crystal, space group, case, functional, result
YNi6Zn6, Immm, "(110) surface, no spin", r2SCAN, surface energy 1.65 J/m²
K2Sn2Se5, C2/c, -, r2SCAN+rVV10, bulk modulus 26 GPa